formula  symmetry  case  functional  remark  result
amorphous indium gallium zinc oxide with an atomic ratio of In:Ga:Zn = 3:1:1  -  In atom (bonded to 7 O; to 6 O without the defect; 3.09 Å from the defect) at interstitial H (charge -1; as a hydroxyl; nearest metals Zn at 2.6 Å, In at 2.9 Å, In at 2.9 Å, Ga at 3.0 Å and In at 3.1 Å)  HSE06 on r2SCAN geometries  such values missed their lab check, which had only other elements; a learned potential made the glass; it may ionize in a larger cell; metals trap two of the electrons, and in HSE06 such forms are almost never as stable as charge +1  quadrupole coupling constant C_Q of ¹¹⁵In -225 MHz
Mo-O bond breaking by F⁻(aq) in MoO₃ modeled as a MoO₂(OH)-OMoO₂OH cluster  -  1 M etchant, 2 more waters treated explicitly, bond from the metal to the incoming group forms first  r2SCAN-D4/SMD//B3LYP-D4  this method missed its lab check; the metal has fewer neighbors than in many solids, so may react far more easily than its film; the metal may hold too few waters; ωB97M-V's barriers on metals are below measured ones; forms with a further bridge, which can be much lower, were left out  Gibbs free energy barrier at 25 °C (largest rise from the reactants or any preceding minimum) 30.5 kJ mol⁻¹; log10 of the pseudo-first-order Eyring rate constant per bond in s⁻¹ at 25 °C and 1 mol/L etchant 7.5
NH₃-assisted hydrolysis of the Ge–Si bond in the SiGe cluster model Ge(SiH₃)₂(OH)-SiH₃ in aqueous solution  -  3 additional explicit H₂O, etchant at 1 mol L⁻¹, associative reaction path  PBE0-D3(BJ)/SMD//B3LYP-D4  this method missed its lab check; no saddle was found, so a constrained structure stands in for it  Gibbs free energy change ΔG on going from the separated reactants to the second TS (Ge–Si scission) at 25 °C 116.8 kJ mol⁻¹
outward N diffusion at Cu(110)  -  1.8 N nm⁻², initial state: lowest-energy site 2.15–4.3 Å deep, final state: lowest-energy site ≤ 2.15 Å deep  rev-vdW-DF2 + harmonic transition-state theory  this method missed its lab check; a whole plane shifted sideways, so it may depend on the slab's size  decimal logarithm of the rate constant k in reciprocal seconds at 200 °C 6.0; decimal logarithm of the rate constant k in reciprocal seconds at 300 °C 7.3; decimal logarithm of the rate constant k in reciprocal seconds at 400 °C 8.2
monoclinic hafnium(IV) oxide  P2₁/c, No. 14  defect pair of a vacant O site and Al at the Hf position, O site, CN = 3 (Hf), d_avg = 2.08 Å, M = 1 μB (q = 0), 0 μB (q = -1), metastable at q = -1  r2SCAN  the host also self-traps holes; such energies were too low in their lab check  Eem^vert (h⁺ capture, initial q = -1) 3.07 eV
BN in the cubic F-43m structure with 3.12% of the N atoms replaced by O (2.7×10²¹ cm⁻³)  -  periodically repeated neutral dopants, lattice constants fixed at the undoped r2SCAN values, no SOC  r2SCAN  not checked against measurements  unfolded spectral weight at the Fermi level 58 %; oxygen admixture in the band at the Fermi energy 8.3 %; replaced-atom character of the undoped band at the Fermi surface 1.2 %
osmium monosilicide  Pm3̄m, No. 221  free-standing 0.44 nm thick (100) film, 3-atomic-layer slab with two Si-terminated surfaces  r2SCAN  not checked against measurements  energy per atom relative to the bulk crystal at 0 K (excess atoms referenced to diamond-structure Si) 0.712 eV/atom; excess energy per unit nominal surface area at 0 K with diamond-structure silicon as the reference for surplus atoms 1.98 J m-2
3C-SiC  F-43m  interstitial Si, net spin 1 μB at charge +1 and 0 μB at charge 0  HISS  one charge is never the lowest (negative U); such values missed their lab check  lattice relaxation energy in charge state +1, starting from the relaxed structure of charge state 0 0.37 eV; Huang–Rhys factor in charge state +1, starting from the geometry of charge state 0 4.9; effective phonon frequency ħΩ for charge state +1 in the +1/0 configuration coordinate diagram 67 meV; lattice relaxation energy in charge state 0, starting from the relaxed structure of charge state +1 0.33 eV; Huang–Rhys factor in charge state 0, starting from the geometry of charge state +1 4.5; effective phonon frequency ħΩ for charge state 0 in the +1/0 configuration coordinate diagram 65 meV
α-quartz silicon(IV) oxide  P3₂21, No. 154  defect pair of Mg at the Si position and Mg at the Si position, charge -1, spin 1/2, about C1 symmetry, nucleus: Si with 4 O at 1.56 to 1.64 Å, 3.88 Å from the atom with the most spin  HSE06  the isotropic part lacks core polarization  ²⁹Si HFC Axx (principal value of smallest magnitude) -1.81 MHz; ²⁹Si A-tensor principal component of second-largest magnitude -2.13 MHz; largest-magnitude principal value of the ²⁹Si hyperfine tensor -3.75 MHz
reaction Co(Me-amd)2(g) + 2 SiH3CH3(g) → CoSi2(s) + 2 CH3CHNCH3(g) + C2H4(g) + 2 HCN(g) + 5 H2(g)  -  Me-amd: N,N'-dimethylacetamidinate  RPBE//rev-vdW-DF2  this method missed its lab check, putting depositions too far uphill  ΔEel for the reaction 2.29 eV; reaction free energy at 200 °C with each gas at 1 bar -2.67 eV; reaction free energy at 300 °C with each gas at 1 bar -3.54 eV; reaction free energy at 400 °C with each gas at 1 bar -4.42 eV
Mo-Al compound Mo₃Al  Pm3̄n, No. 223  Bi diffusion by exchange with a vacancy, Mo-site substitutional–vacancy pair, vacancy also on the Mo site  optB86b-vdW on r2SCAN geometries  the same calculation in r2SCAN missed its lab check; an upper bound  Q at fixed vacancy concentration 1.95 eV
wurtzite GaN  P63mc  S on N's site next to interstitial H, in its lowest form at each charge  DD-r2SCAN  the pair may not be bound; not checked against measurements  minimum principal component of the elastic dipole tensor, charge state +2, Fermi level at the valence band maximum (positive for expansion) 18.8 eV; middle eigenvalue of the elastic dipole tensor, charge state +2, EF at the valence band maximum (positive for lattice expansion) 22.2 eV; largest eigenvalue of the defect force-dipole tensor at charge +2, with the Fermi level at the valence band edge (positive when the defect expands the lattice) 25.7 eV
Mg-doped rock-salt BaO (1 Mg replacing Ba in 16 formula units)  -  cell relaxed at zero pressure  HSE06 on r2SCAN+rVV10 geometries  not checked against measurements  energy relative to 0.937 rock-salt BaO + 0.063 rock-salt MgO 96.1 meV per formula unit
the aqueous cleavage of the Ga-N bond of GaCl2(H2O)-NHGa(OH)2(H2O) (a cluster model of GaN) by H2O2 (keeping its O-O bond)  -  3 further explicit waters, etchant at 1 mol/L, a path on which the metal first binds the new group  ωB97M-V/C-PCM//B3LYP-D4  this method missed its lab check; includes the metal's uptake of water; the metal may hold too few waters; forms with a further bridge, which can be much lower, were left out  Gibbs energy change ΔG for forming the prereaction complex from the separated reactants at 25 °C 2.8 kJ mol⁻¹; first transition-state free energy with respect to infinitely separated reactants (gallium–oxygen bond formation and hydrogen transfer, 25 °C) 18.3 kJ mol⁻¹; free energy at 25 °C of the intermediate with the bond unbroken and a new non-aqua ligand on the metal centre, relative to the isolated reactants -4.2 kJ mol⁻¹; Gibbs free energy change ΔG on going from the separated reactants to the second TS (Ga–N scission) at 25 °C 63.4 kJ mol⁻¹; Gibbs free energy change from the separated reactants to the product complex at 25 °C -1.3 kJ mol⁻¹
amorphous indium gallium zinc oxide with an atomic ratio of In:Ga:Zn = 3:2:1  -  O atom (bonded to 1 Ga and 3 Zn at 1.85 to 2.17 Å), melt-quench model no. 6, without defects  LAK on r2SCAN geometries  such values missed their lab check; a learned potential made the glass  C_Q (e²qQ/h) of ¹⁷O 3.56 MHz
titanium aluminum nitride Ti₂AlN  P6₃/mmc, No. 194  interstitial Ag (Agᵢ) diffusion  r2SCAN  -  net atomic charge of Ag from Bader analysis, lowest-energy state -2.67 e; Ag magnetic moment in the lowest-energy configuration 0 μ_B; ΔV_rel (ground state) 16.2 Å^3; shortest Ag–Al interatomic distance in the most stable configuration 2.28 Å; shortest Ag–Ti interatomic distance in the most stable configuration 2.82 Å
the reaction (CH3)2NNH2* → N(CH3)2* + NH2* on Rh(111) precovered with 1.9 acac per nm²  -  1.57 nm² cell, acac: acetylacetonate  harmonic transition-state theory on RPBE//rev-vdW-DF2  any barrier to entering the layer is left out; may be too fast, as any rise to the separated fragments isn't counted  log10 of the reactive uptake coefficient at 300 °C, excluding site blocking by the layer -7.2
amorphous In-Ga-Zn oxide (In:Ga:Zn = 2:1:3)  -  In atom (bonded to 5 O; to 6 O without the defect; 2.35 Å from the defect) at an O vacancy holding one H (charge -1; as H on metal; the missing O was bonded to 2 In and 1 Ga; nearest metals Ga at 2.0 Å, In at 2.4 Å, In at 2.4 Å, Zn at 3.1 Å and Ga at 3.1 Å)  LAK on r2SCAN geometries  such values missed their lab check, which had only other elements; a learned potential made the glass; it may ionize in a larger cell; metals trap two of the electrons, and in HSE06 such forms are almost never as stable as charge +1; includes a lasting rearrangement of the glass  quadrupole coupling constant C_Q of ¹¹⁵In -222 MHz
bare Ru(0001)  -  Si atom (in Cl3Si; bonded to 3 Cl, and to Ru of the surface) of the adsorbed product of the step SiCl4 → SiCl3* + Cl*, coverage 0.99 per nm²  r2SCAN ΔSCF on r2SCAN+rVV10 geometries  its lab check passed, but had no case like this; the product may have lower forms  BE(Si 2p3/2) relative to the Fermi edge with single-line experimental calibration 101.38 eV
β-Si3N4(0001) with 6.0 OH and 6.0 NH per nm², after adsorbing 2.7 HCl per nm²  -  1.50 nm² cell  r2SCAN+rVV10  a rebuilt layer, which a real surface needn't reach; from a provisional projection; the starting surface has a lower form  initial-state average ICOHP of the back bonds to N left unbroken, for surface Si that gains 1 added Cl neighbours -8.11 eV; avg. ICOHP (Si–N back bonds, intact), after modification, surface Si bound to 1 added Cl -8.18 eV
titanium disilicide  Cmcm, No. 63  W at the Ti position  r2SCAN  not checked against measurements  solution energy of W relative to bulk W and bulk Ti 1.91 eV
SiH₃Cl* dissociating to SiH₃* + Cl* on Co/Si-terminated CoSi(100) at 2.6 acac/nm²  -  1.56 nm² cell, acac: acetylacetonate  harmonic transition-state theory on RPBE//rev-vdW-DF2  the barrier may be too high, as the path starts above the reactants' lowest state; the reactant is unbound in this method, so this means little  200 °C forward rate constant, log10(k/s⁻¹) 2.1; 300 °C forward rate constant, log10(k/s⁻¹) 3.9; 400 °C forward rate constant, log10(k/s⁻¹) 5.2
hafnium metal  P6₃/mmc, No. 194  interstitial B (Bᵢ) diffusion, highest saddle point for diffusion in the (001) plane, B coordinated by 6 Hf  r2SCAN  -  d_min(B-Hf) 2.21 Å; distance from B to the nearest ideal Hf lattice site 1.56 Å; boron hopping distance 3.19 Å
zinc-blende CdTe  F-43m  Zn on Cd's site, charge 0, atom: Te with 1 Zn at 2.68 Å and 3 Cd at 2.85 Å, 2.7 Å from the defect  r2SCAN  -  net Bader charge on Te in the ground state -0.60 e; Bader charge difference Δq of Te (defective minus pristine crystal) 0.01 e
gallium monoarsenide  -  Ta at the Ga position, charge 0, spin 1, about Td symmetry, nucleus: Ta with 4 As at 2.52 Å, part of the defect and with the most spin  r2SCAN on HSE06 geometries  transition-metal guests' couplings missed their lab check; the orbital term is left out, and may be large; the isotropic part lacks core polarization; in a test radical the isotropic part was over 25% off the all-electron value  anisotropic hf constant b(¹⁸¹Ta) (defined by A∥ = a + 2b) 0.00 MHz
V_As with 2 H added near the interface of Al₂O₃ on Ga-terminated GaAs(001)  -  1.7 Å into the GaAs from interface 1, its upper cation-terminated (001) face against Al₂O₃  HISS  one site in one model; the defect moves or rebonds away from this site; includes a wider rearrangement of the stack; a lower state of another sort isn't counted; not checked against measurements  passivation energy ΔE_pass w.r.t. molecular H₂ at EF − E_VBM = Eg/2 in GaAs (< 0 if exothermic) -1.41 eV
gas-phase conversion of the N,N'-dimethylacetamidinate complex Ir(Me-amd)(CO) to IrH(Me-amd)I(CO) by oxidative addition of HI  -  Me-amd: N,N'-dimethylacetamidinate  r2SCAN-D4//ωB97X-D3(BJ)  the same calculation in ωB97M-V missed its lab check on transition metals' reaction enthalpies  enthalpy of reaction at 298 K -257.2 kJ mol⁻¹
amorphous gallium zinc oxide with an atomic Ga:Zn ratio of 1:5  -  Ga atom (bonded to 4 O; 3.56 Å from the defect) at interstitial H (charge -1; as H on metal; nearest metals Zn at 1.6 Å, Zn at 1.7 Å, Ga at 3.3 Å, Zn at 3.4 Å and Zn at 3.5 Å)  r2SCAN  such values missed their lab check; a learned potential made the glass; usually not the lowest form at this charge; includes a lasting rearrangement of the glass  ⁷¹Ga quadrupolar coupling constant C_Q 31.9 MHz; quadrupolar asymmetry 0.87
dinickel silicide  Pnma, No. 62  He trapped at a vacancy of Ni, lowest-energy Ni site, He coordinated by 5 Si and 8 Ni  r2SCAN  -  d_min(He-Si) 2.37 Å; d_min(He-Ni) 2.54 Å; distance from He to the nearest ideal Ni lattice site (vacant) 0.02 Å
isolated TiO₂(001) slab of 6 cation planes built from the α-PbO₂-like Pbcn phase  -  indices based on a 4.5 × 5.5 × 4.9 Å unit cell, 2×1 supercell, coverage of 5 H₂O per 50 Å² on each side  r2SCAN+rVV10  not checked against measurements  mean QTAIM charge of the cations in cation plane 1 from the surface (top and bottom averaged) 2.35 e; mean QTAIM charge of the cations in cation plane 2 from the surface (top and bottom averaged) 2.35 e; mean QTAIM charge of the cations in cation plane 3 from the surface (top and bottom averaged) 2.35 e
gaseous Ge(SMe)4  -  name: tetrakis(methanethiolato)germane  binary-encounter-Bethe (BEB) theory on G0W0 levels//ωB97X-D3(BJ)  not checked against measurements  total electron-impact ionization cross section Q_ion(70 eV) 32.7 Å²; total electron-impact ionization cross section Q_ion(100 eV) 30.7 Å²; total electron-impact ionization cross section Q_ion(200 eV) 23.1 Å²; total electron-impact ionization cross section Q_ion(500 eV) 13.0 Å²; total electron-impact ionization cross section Q_ion(1000 eV) 7.73 Å²
Nb₂O₅ with an amorphous structure  -  reaction Nb-O + NH3 → Nb-NH2 + H-O of one molecule with one Nb-O bond, for one 3.39 Å Nb–O bond chosen for its low-energy transition state, attacked Nb coordinated by 5 O, leaving O by 2 Nb, Nb–O–Nb angles 113° and 134° to that bond  r2SCAN on r2SCAN+rVV10 geometries  not checked against measurements; a learned potential made the glass; other bonds change too; the search is unsure in glasses with a metal; counted from a lower form of the glass  reactant complex energy with respect to the isolated molecule and the empty glass -0.78 eV